Calculated properties

formula; system; theory; remark; result
amorphous HfO2 with 6.7 OH per nm²; "reaction [C4H9S]* + ZnEt2 → Et* + [C4H9S]ZnEt (ZnEt2 = diethylzinc) at a full inhibitor layer of butanethiol (bound by BuSH + OH* → C4H9S* + H2O; 3.3 per nm²), less one molecule per cell,, 1.19 nm² cell, gas at 10 Pa"; transition-state theory on rev-vdW-DF2//r2SCAN+rVV10; "not checked against measurements; one patch of a glass that a learned potential made; the product can fall back, so it assumes a further step that takes 1 s; with estimated vibrations"; "log10 of the net turnover frequency in s⁻¹ at 150 °C, neglecting competing reactions -15.9; log10 of the net turnover frequency in s⁻¹ at 250 °C, neglecting competing reactions -12.0; log10 of the net turnover frequency in s⁻¹ at 350 °C, neglecting competing reactions -9.3"
bare copper(111); "reaction AlEt3 → AlEt2* + Et* (AlEt3 = triethylaluminium) at a full inhibitor layer of aniline (bound by aniline → C6H6N* + ½ H2; 5.4 per nm²), less one molecule per cell,, 1.48 nm² periodic slab, gas held at 10 Pa"; transition-state theory on r2SCAN+rVV10; "not checked against measurements; from a constrained structure, not a true saddle; the final products' energy is unknown; with estimated vibrations"; "log10 of the net turnover frequency in s⁻¹ at 150 °C, neglecting competing reactions -29.5; log10 of the net turnover frequency in s⁻¹ at 250 °C, neglecting competing reactions -24.2; log10 of the net turnover frequency in s⁻¹ at 350 °C, neglecting competing reactions -20.6"
a-SiO₂ (4.1 OH/nm²); "reaction O-H* + GaMe3 → O-GaMe2* + CH4 (GaMe3 = trimethylgallium) at a full inhibitor layer of (dimethylamino)trimethylsilane (bound by SiMe3(NMe2) + H* → SiC3H9* + C2H7N; 2.8 per nm²), less one molecule per cell,, 1.45 nm² periodic slab, gas held at 10 Pa"; transition-state theory on HSE06-D3(BJ)//r2SCAN+rVV10; "not checked against measurements; one patch of a glass that a learned potential made; the slab has a lower form; with estimated vibrations"; "log10 of the net turnover frequency in s⁻¹ at 150 °C, neglecting competing reactions -5.8; log10 of the net turnover frequency in s⁻¹ at 250 °C, neglecting competing reactions -5.0; log10 of the net turnover frequency in s⁻¹ at 350 °C, neglecting competing reactions -4.5"
bare W(110); "reaction [C2H3O2]* + Hf(MeCp)2Me2 → Me* + [C2H3O2]Hf(MeCp)2Me* (Hf(MeCp)2Me2 = dimethylbis(methylcyclopentadienyl)hafnium) at a full inhibitor layer of acetic acid (bound by AcOH → C2H3O2* + ½ H2; 7.4 per nm²), less one molecule per cell,, 1.48 nm² cell, gas at 10 Pa"; transition-state theory on rev-vdW-DF2//r2SCAN+rVV10; "not checked against measurements; from a constrained structure, not a true saddle; its electronic state is in doubt; the final products' energy is unknown; with estimated vibrations"; "log10 of the net turnover frequency in s⁻¹ at 150 °C, neglecting competing reactions -50.0; log10 of the net turnover frequency in s⁻¹ at 250 °C, neglecting competing reactions -41.0; log10 of the net turnover frequency in s⁻¹ at 350 °C, neglecting competing reactions -35.0"
a-Al₂O₃ (7.2 OH/nm²); "reaction [C8H19O3P]* + Mo(CO)6 → [C8H19O3P]Mo(CO)5* + CO at a full inhibitor layer of octylphosphonic acid (bound by OctPO3H2 → OctPO3H2*; 4.5 per nm²), 1.11 nm² periodic slab, gas held at 10 Pa"; transition-state theory on HSE06-D3(BJ)//r2SCAN+rVV10; "not checked against measurements; from a constrained structure, not a true saddle; one patch of a glass that a learned potential made; the final products' energy is unknown; the reference layer relaxed to a lower form; the slab has a lower form; with estimated vibrations"; "log10 of the net turnover frequency in s⁻¹ at 150 °C, neglecting competing reactions -61.9; log10 of the net turnover frequency in s⁻¹ at 250 °C, neglecting competing reactions -50.1; log10 of the net turnover frequency in s⁻¹ at 350 °C, neglecting competing reactions -42.1"
TiN (100), bare; "reaction C2H5S* → C2H5* + S* at a full inhibitor layer of diethyl sulfide (bound by Et2S → C2H5S* + C2H5*; 2.2 per nm²), 1.78 nm² supercell"; transition-state theory on r2SCAN+rVV10; "this method missed its lab check on layers' densities and losses; the product can fall back, so it assumes a further step that takes 1 s; the products may lie far above their lowest places; the reference surface relaxed to a lower form; with estimated vibrations"; "log10 of the net turnover frequency in s⁻¹ at 150 °C, neglecting competing reactions -5.7; log10 of the net turnover frequency in s⁻¹ at 250 °C, neglecting competing reactions -4.5; log10 of the net turnover frequency in s⁻¹ at 350 °C, neglecting competing reactions -3.8; log10 of the net turnover frequency in s⁻¹ at 450 °C, neglecting competing reactions -3.3"
bare Ru(0001); "reaction HfCp2Me2 → C12H15Hf* + H* (by C-H scission; HfCp2Me2 = bis(cyclopentadienyl)dimethylhafnium) at a full inhibitor layer of bis(dimethylamino)dimethylsilane (bound by SiMe2(NMe2)2 → SiC6H17N2* + ½ H2; 1.9 per nm²), less one molecule per cell,, 1.57 nm² cell, gas at 10 Pa"; transition-state theory on optB88-vdW//r2SCAN+rVV10; "not checked against measurements; assumes that the H is carried off; with estimated vibrations"; "log10 of the net turnover frequency in s⁻¹ at 150 °C, neglecting competing reactions 4.1; log10 of the net turnover frequency in s⁻¹ at 250 °C, neglecting competing reactions 4.1; log10 of the net turnover frequency in s⁻¹ at 350 °C, neglecting competing reactions 4.0"
a-Si₃N₄ slab terminated by NH₂ (4.3 nm⁻²) and NH (4.3 nm⁻²); reaction N-H* + Al(iBu)3 → N-Al(iBu)2* + isobutane (Al(iBu)3 = triisobutylaluminium), 2.33 nm² periodic slab, gas held at 10 Pa; transition-state theory on rev-vdW-DF2//r2SCAN+rVV10; "this method missed its lab check on sticking probabilities; a lower path may exist; its edge-sharing tetrahedra may be unusually reactive; one patch of a glass that a learned potential made; the slab has a lower form"; "log10 of the net turnover frequency in s⁻¹ at 150 °C, neglecting competing reactions -2.2; log10 of the net turnover frequency in s⁻¹ at 250 °C, neglecting competing reactions 0.1; log10 of the net turnover frequency in s⁻¹ at 350 °C, neglecting competing reactions -0.3; log10 of the net turnover frequency in s⁻¹ at 450 °C, neglecting competing reactions -0.9"